crystal; space group; theory; electronic DOS at the Fermi energy [per eV per atom]
intermetallic Fe2Pd5Au2; C2/m, no. 12; r2SCAN; 0.57
intermetallic DyTl; Pm-3m, no. 221; r2SCAN; 0.69
intermetallic SrLa2Sn2; P4/mbm, no. 127; r2SCAN; 0.37
rhodium chromium silicide Rh2CrSi; Cmcm, no. 63; r2SCAN; 0.45
intermetallic Sc6Mg5Tl; Cmmm, no. 65; r2SCAN; 0.79
AgMnOS; P4/nmm; r2SCAN; 0.27
barium aluminum oxide Ba3AlO; Pm-3m, no. 221; r2SCAN+rVV10; 0.69
barium zinc phosphide BaZnP; C2/m, no. 12; r2SCAN+rVV10; 0.14
Pt5AuZn6; Cmmm; r2SCAN; 0.19
Y2ScPd; P4/mmm; r2SCAN; 0.77
RhPt3Sn; Cmcm; r2SCAN; 0.76
SrMn6Ge6; Cmmm; r2SCAN; 0.52
Sr2NiRuO6; I4/m; r2SCAN+U; 0.48
calcium gallium germanide CaGaGe3; P21/m, no. 11; r2SCAN; 0.20
Mg2Ag3Ga3; Pmmm; r2SCAN; 0.29
YRuGa4; Pmma; r2SCAN; 0.30
intermetallic Cu3Au2; Immm, no. 71; r2SCAN; 0.27
SrPd6Si4; P-6m2; r2SCAN; 0.33
calcium cobalt rhodium boride Ca2Co3Rh2B4; Fmmm, no. 69; r2SCAN; 0.40
intermetallic CoRhSn4; I4/mcm, no. 140; r2SCAN; 0.36
mercury iodide Hg4I; C2/m, no. 12; r2SCAN+rVV10; 0.22
intermetallic BaGaAl3; I4mm, no. 107; r2SCAN; 0.24
intermetallic SrLaIn2; P4/mmm, no. 123; r2SCAN; 0.60
intermetallic CaCu2In; Pnma, no. 62; r2SCAN; 0.30
Ba2Sr3Ge3Si4; P-62m; r2SCAN; 0.24
Sc6Sb2TeSe3; C2/m; r2SCAN; 0.49
FeNi12Zn3; P4/mmm; r2SCAN; 0.64
intermetallic Y2MgPt2; P4/mbm, no. 127; r2SCAN; 0.63
Ba3Ca4Au4; Immm; r2SCAN; 0.79
intermetallic Mn15Co4Ga; P4/mmm, no. 123; r2SCAN; 0.76
Ag3AsSe4; P-43m; r2SCAN+rVV10; 0.32
lanthanum iron germanide La15FeGe9; P63mc, no. 186; r2SCAN; 0.66